Calculations on one Cl atom replacing one O atom in amorphous In-Ga-Zn oxide (In:Ga:Zn atomic ratio 1:4:1) (at an O site originally bonded to Ga at 1.83 Å, Ga at 1.87 Å, In at 2.25 Å) with DD-PBE0 (remark: a learned potential made the glass; not checked against measurements; one site in one model) yield a trap depth Ec − Et (-/+) of -0.09 eV. With LAK on r2SCAN geometries, we obtain for an O atom (bonded to 1 In, 2 Ga and 1 Zn; 3.81 Å from the defect) at interstitial H (charge +1; as a hydroxyl; nearest metals Ga at 2.3 Å, Zn at 2.6 Å, Zn at 2.7 Å, Ga at 2.9 Å and In at 3.1 Å) in InGaZnO₄ in a low-density amorphous state at 5.53 g/cm³ (remark: such values missed their lab check; a learned potential made the glass; the sign means little, as η is near 1) a C_Q(¹⁷O) of -2.29 MHz.